Simulation summary

gaseous Mo(MeCp)(CO)⁺, triplet, cation of: carbonyl(methylcyclopentadienyl)molybdenum; ωB97X-D3(BJ); Hirshfeld charge on the Mo atom 0.66 e; Hirshfeld charge on the methylcyclopentadienyl ligand 0.29 e; Hirshfeld charge on the carbonyl ligand 0.05 e; Hirshfeld spin population on the Mo atom 1.73; Hirshfeld spin population on the methylcyclopentadienyl ligand 0.15; Hirshfeld spin population on the carbonyl ligand 0.12